DFT results

Calculations on Ca on C's site in 4H-SiC (P63mc) (on the 2b site with 4 Si neighbours at a mean 1.88 Å) with DFT-r2SCAN yield a Bader charge of the Ca atom (defect charge +4) of 1.27 e, a Bader charge of the Ca atom (defect charge +3) of 1.25 e, a Bader charge of the Ca atom (defect charge +2) of 1.20 e, a Bader charge of the Ca atom (defect charge +1) of 1.17 e, a Bader charge of the Ca atom (defect charge -1) of 1.17 e and a Bader charge of the Ca atom (defect charge -2) of 1.24 e.

With r2SCAN+rVV10, we obtain for a top Ca atom (originally bonded to 7 F) carrying 1 CH3COO (the surface has 1 F fewer) on CaF₂ surface with (111) orientation (1.52 nm² supercell) a Bader charge of the Ca atom of 1.69 e, a total Bader charge of the ligands of -0.84 e, an outward displacement of the Ca atom of 0.07 Å, a length of the Ca atom's shortest bond to the surface of 2.30 Å and a number of the Ca atom's remaining bonds to the surface of 6.